First-principles data

According to optB86b-vdW, Bi2InAlS5 (P3m1) has an E_form of -0.53 eV atom⁻¹. According to PBE, Cs2AuC6 (P-3m1) has an E_form of -0.08 eV atom⁻¹. According to HSE06+D3, Ba2InSbSe5 (Cmc21) has an E_form of -1.40 eV atom⁻¹. At the r²SCAN level, tetragonal CaBeC (P4/nmm, tetragonal) shows an E_form of -0.11 eV atom⁻¹.